{"compound": "pristine copper (111) substrate", "system": "surface Cu atom (bonded to 9 Cu, and to N of the adsorbate; 0.2 Å above the adsorbate-free surface's top heavy atom) beside intact adsorbed NMe3, surface coverage 1.14 nm⁻²", "method": "RPBE ΔSCF on r²SCAN+rVV10 geometries", "remark": "its lab check passed, but had no case like this", "core-level Cu 2p3/2 binding energy (from the Fermi level, calibrated to one measured line) [eV]": 932.43, "core-level Cu 2p3/2 binding-energy shift (relative to the substrate's own line) [eV]": -0.38}